formula	symmetry	system	theory	remark	result
FeIP	#31	neutral iron antisite on the phosphorus site (Fe$_{P}$), simulation box of 24 atoms	LDA	doubtful	total magnetic moment per cell 3 μB
ordered NbWS$_{3.5}$Se$_{0.5}$	#156	neutral sulfur vacancy (V$_{S}$) (site 4 of 7), 36-atom supercell, referenced to the pure elements	PBE+D3(BJ)	-	E$_{form}$ 3.8 eV
ordered TlSe$_{0.5}$S$_{0.5}$	#46	-	r2SCAN	-	enthalpy of formation -0.4 eV/atom
Al$_{2}$GeI$_{2}$Pb	-	silicon substituting for germanium (Si$_{Ge}$) in a sheet, site fraction 1/4	PBE	doubtful	WF 4.0 eV